Calculated properties

gaseous IrH(CO), name: carbonylhydridoiridium / ωB97M-V//ωB97X-D3(BJ) / ground-state multiplicity: 1
low-density amorphous structure of InGaZnO4 at 5.53 grams per cubic centimetre, 24 Zn atoms, quenched, defect-free, sample ID 3 / LAK on r²SCAN geometries (remark: such values missed their lab check; a learned potential made the glass) / average absolute nuclear quadrupole coupling constant C_Q of ⁶⁷Zn across all sites: 27.2 MHz / mean absolute ⁶⁷Zn quadrupolar coupling constant C_Q over the 3 sites coordinated by 3 O atoms: 53.2 MHz / mean absolute ⁶⁷Zn quadrupolar coupling constant C_Q over the 17 sites coordinated by 4 O atoms: 24.0 MHz / mean absolute ⁶⁷Zn quadrupolar coupling constant C_Q over the 4 sites coordinated by 5 O atoms: 21.2 MHz
SiOCH model surface of methylated a-SiO2 (2.8 Si-CH3/nm², 1.4 OH/nm²), reaction O-H* + SiMe2(nBu)(NMe2) → O-SiMe2(nBu)* + HNMe2 (SiMe2(nBu)(NMe2) = butyl(dimethylamino)dimethylsilane), 1.45 nm² supercell, gas pressure 10 Pa / transition-state theory on ωB97M-V//r²SCAN+rVV10 (remark: r2SCAN+rVV10 missed its lab check on sticking probabilities; one patch of a glass that a learned potential made; the slab may have a lower form) / log10 of the site-normalized net reaction rate in s⁻¹ at 150 °C, with competing channels neglected: 1.2 / log10 of the site-normalized net reaction rate in s⁻¹ at 250 °C, with competing channels neglected: 0.2 / log10 of the site-normalized net reaction rate in s⁻¹ at 350 °C, with competing channels neglected: -0.4 / log10 of the site-normalized net reaction rate in s⁻¹ at 450 °C, with competing channels neglected: -0.8
the reaction IrF6* + SiH3* → IrF5* + SiH3F* on Si-terminated IrSi(011) (axes b < a < c) / RPBE//rev-vdW-DF2 (remark: this method puts whole depositions too far uphill) / ΔE of reaction with adsorbates at infinite separation: -0.78 eV